DFT results

Compound; Space group; System; Method; Remark; Magnetic moment [μB/atom]
MgSc2Rh intermetallic; P4mm, No. 99; at 6 GPa; optB86b-vdW; -; 0.00
Fr2MnCdBrCl5; Cm, No. 8; -; DFT-r2SCAN; -; 0.50
cobalt palladium arsenide (CoPdAs); F-43m, No. 216; on the lattice of RuPdAs; SOGGA; -; 0.00
CdCoOS; P4/nmm; -; DFT-HSE06; -; 0.71
Sr2Mn3As2O2; I-4m2, No. 119; on the lattice of Ba2Mn3As2O2; SOGGA; -; 0.47
TaCrIr10 intermetallic; C2/m, No. 12; -; DFT-PBEsol; -; 0.06
FrRuCl4F2; P-1, No. 2; -; PBEsol+SOC; not the ground state; 0.37
YMnCo4 intermetallic; F-43m, No. 216; -; OFR2; -; 1.58